When cubic magnesium ruthenium iridium silicide (MgRuIrSi) (F4̄3m) is calculated with r²SCAN, the bare intraband plasma frequency ħω_p is 6.64 eV, the lowest volume plasmon energy E_p is 21.06 eV, the solar absorptance of an opaque sample is 43 %, the fraction of daylight transmitted by a 10-nm-thick film is 40 % and the mean imaginary part of the interband dielectric function from 800 to 2500 nm is 4.6.
When monoclinic rubidium neptunium nitride (RbNpN₂) (C2/m) is calculated with r²SCAN, the formation energy per atom is -1.1 eV atom⁻¹.
We ran r2SCAN+rVV10 on tetragonal lanthanum yttrium indium nitride (La₂YInN) (P4/mmm) and found that its In 5s electron count per atom (filled states) is 1.2, its occupied In 5s band center relative to the Fermi level is -5.37 eV, its In 5p electron count per atom (filled states) is 2.3, its occupied In 5p band center relative to the Fermi level is -1.36 eV, its N 2p electron count per atom (filled states) is 4.0 and its occupied N 2p band center relative to the Fermi level is -3.32 eV.
We ran r²SCAN on Y3ZnSi3 (Imm2) and found that its Y 4d partial density of states at the Fermi level per eV per Y atom is 0.73, its Zn 3d partial density of states at the Fermi level per eV per Zn atom is 0.015 and its Si 3p partial density of states at the Fermi level per eV per Si atom is 0.13.